First-principles data

gaseous RuF(CO), name: carbonylfluororuthenium by r2SCAN-D4//ωB97X-D3(BJ) (remark: not checked against measurements) => electron affinity at the fixed neutral geometry 2.10 eV, EA_ad 2.34 eV, first VDE of the corresponding monoanion 2.55 eV
gaseous AgBr, name: silver monobromide by ωB97M-V//ωB97X-D3(BJ) (remark: not checked against measurements) => electron affinity at the fixed neutral geometry 1.33 eV, EA_ad 1.44 eV, first VDE of the corresponding monoanion 1.54 eV
gaseous Mo(EtCp)(CO)2, name: dicarbonyl(ethylcyclopentadienyl)molybdenum by B2GP-PLYP-D3(BJ)//ωB97X-D3(BJ) (remark: not checked against measurements) => electron affinity at the fixed neutral geometry 1.61 eV, EA_ad 1.86 eV
gaseous HfOI2, name: diiodooxohafnium by PBE0-D3(BJ)//ωB97X-D3(BJ) (remark: not checked against measurements; probably a little low, as the bonds to iodine come out too short) => electron affinity at the fixed neutral geometry 2.19 eV, first VDE of the corresponding monoanion 2.39 eV
gaseous Ru(acac)2, name: bis(acetylacetonato)ruthenium by B2GP-PLYP-D3(BJ)//ωB97X-D3(BJ) (remark: not checked against measurements; spin-contaminated) => electron affinity at the fixed neutral geometry 1.21 eV
gaseous FeBr(CO)2, name: bromodicarbonyliron by ωB97M-V//ωB97X-D3(BJ) (remark: not checked against measurements; a ground state's spin is unsure; spin-contaminated) => electron affinity at the fixed neutral geometry 1.43 eV
gaseous RuOCl2, name: dichlorooxoruthenium by B2GP-PLYP-D3(BJ)//ωB97X-D3(BJ) (remark: not checked against measurements; a ground state's spin is unsure) => electron affinity at the fixed neutral geometry 2.40 eV, EA_ad 2.77 eV
gaseous RhClBr2, name: dibromochlororhodium by B2GP-PLYP-D3(BJ)//ωB97X-D3(BJ) (remark: not checked against measurements; a ground state's spin is unsure; spin-contaminated) => electron affinity at the fixed neutral geometry 2.74 eV
gaseous Ti(MeCp)I3, name: triiodo(methylcyclopentadienyl)titanium by B2GP-PLYP-D3(BJ)//ωB97X-D3(BJ) (remark: not checked against measurements; probably a little low, as the bonds to iodine come out too short) => electron affinity at the fixed neutral geometry 1.62 eV, first VDE of the corresponding monoanion 2.14 eV
gaseous IrOI, name: iodooxoiridium by PBE0-D3(BJ)//ωB97X-D3(BJ) (remark: not checked against measurements; a ground state's spin is unsure; probably a little low, as the bonds to iodine come out too short) => electron affinity at the fixed neutral geometry 2.48 eV, first VDE of the corresponding monoanion 2.73 eV
gaseous FeCp(CO), name: carbonyl(cyclopentadienyl)iron by ωB97M-V//ωB97X-D3(BJ) (remark: not checked against measurements; spin-contaminated) => electron affinity at the fixed neutral geometry 0.27 eV, EA_ad 0.55 eV, first VDE of the corresponding monoanion 0.77 eV
gaseous InFI2, name: fluorodiiodoindium by CCSD(T)//ωB97X-D3(BJ) (remark: not checked against measurements; probably a little low, as the bonds to iodine come out too short) => electron affinity at the fixed neutral geometry 1.17 eV, first VDE of the corresponding monoanion 3.15 eV
gaseous WF, name: tungsten monofluoride by PBE0-D3(BJ)//ωB97X-D3(BJ) (remark: not checked against measurements) => electron affinity at the fixed neutral geometry 1.05 eV, EA_ad 1.04 eV, first VDE of the corresponding monoanion 1.09 eV
gaseous BF2(OH2), name: aquadifluoroboron by CCSD(T)//ωB97X-D3(BJ) (remark: not checked against measurements; spin-contaminated) => electron affinity at the fixed neutral geometry 0.23 eV
gaseous Zr(NEtMe), name: (ethylmethylamido)zirconium by B2GP-PLYP-D3(BJ)//ωB97X-D3(BJ) (remark: not checked against measurements; a ground state's spin is unsure; spin-contaminated; an electronic state is unsure) => electron affinity at the fixed neutral geometry 0.18 eV, EA_ad 0.33 eV
gaseous CrCl3, name: chromium trichloride by ωB97M-V//ωB97X-D3(BJ) (remark: not checked against measurements) => electron affinity at the fixed neutral geometry 3.11 eV, EA_ad 3.85 eV, first VDE of the corresponding monoanion 4.50 eV